DFT results

crystal; method; remark; result
W0.5Mo0.5Te2/HfS2 heterobilayer; HSE06 with r2SCAN's spin-orbit shift; unreliable, as it has next to no gap; "calculated band gap Eg of HfS2 2.007 eV; calculated band gap Eg of W0.5Mo0.5Te2 1.286 eV"
Mo0.75W0.25Se2 on MoSeTe; HSE06 with r2SCAN's spin-orbit shift; -; "calculated band gap Eg of MoSeTe 1.592 eV; calculated band gap Eg of Mo0.75W0.25Se2 1.776 eV"
HfSeS/WS2 heterobilayer; HSE06 with r2SCAN's spin-orbit shift; -; "calculated band gap Eg of WS2 2.044 eV; calculated band gap Eg of HfSeS 1.411 eV"
WSeS/GaSe heterobilayer; HSE06 with r2SCAN's spin-orbit shift; -; "calculated band gap Eg of GaSe 2.983 eV; calculated band gap Eg of WSeS 1.904 eV"
PtSe2/ZrSe3 heterobilayer; HSE06 with r2SCAN's spin-orbit shift; -; "calculated band gap Eg of ZrSe3 1.222 eV; calculated band gap Eg of PtSe2 1.741 eV"
HfNBr/PtSe2 heterobilayer; HSE06 with r2SCAN's spin-orbit shift; -; "calculated band gap Eg of PtSe2 1.741 eV; calculated band gap Eg of HfNBr 2.972 eV"
MoS2/ZrS3 heterobilayer; HSE06 with r2SCAN's spin-orbit shift; -; "calculated band gap Eg of ZrS3 2.013 eV; calculated band gap Eg of MoS2 2.074 eV"
MoTe2/MoSSe heterobilayer; HSE06 with r2SCAN's spin-orbit shift; -; "calculated band gap Eg of MoSSe 1.938 eV; calculated band gap Eg of MoTe2 1.367 eV"
WSeS on MoTeS; HSE06 with r2SCAN's spin-orbit shift; -; "calculated band gap Eg of MoTeS 1.490 eV; calculated band gap Eg of WSeS 1.904 eV"
SnSe/PtSe2 heterobilayer; HSE06 with r2SCAN's spin-orbit shift; -; "calculated band gap Eg of PtSe2 1.741 eV; calculated band gap Eg of SnSe 1.510 eV"
HfSSe on SnS2; HSE06 with r2SCAN's spin-orbit shift; -; "calculated band gap Eg of SnS2 2.457 eV; calculated band gap Eg of HfSSe 1.411 eV"
GeI2/PtSe2 heterobilayer; HSE06 with r2SCAN's spin-orbit shift; -; "calculated band gap Eg of PtSe2 1.741 eV; calculated band gap Eg of GeI2 2.665 eV"